Simulation summary

* Y2Pd2Si (space group C2/m): DFT-LDA theoretical band gap 0.0 eV
* Cs2GeCl5I (space group I4mm): r2SCAN meta-GGA theoretical band gap 1.5 eV
* PoGa₂Se₄ (space group I4/m): revTPSS theoretical band gap 1.6 eV
* (110)-oriented Sc₅CoAg₄ surface (space group P4/mmm), 6.9 Å film: r2SCAN meta-GGA theoretical band gap 0.0 eV
* (100)-oriented CoPtNi₂ surface (space group I4/mmm), 3.6 Å film: HSE06 hybrid DFT theoretical band gap 0.0 eV
* (110)-oriented Hf₂NbGa surface (space group P4/mmm), 12.1 Å film: HSE06 hybrid DFT theoretical band gap 0.0 eV
* Sr2SbSnP (space group P21/m), (010) surface, 4.4 Å film: HSE06 hybrid DFT theoretical band gap 1.1 eV
* (001)-oriented Nb₆Mo₅Al surface (space group Immm), 13.6 Å film: HSE06 hybrid DFT theoretical band gap 0.0 eV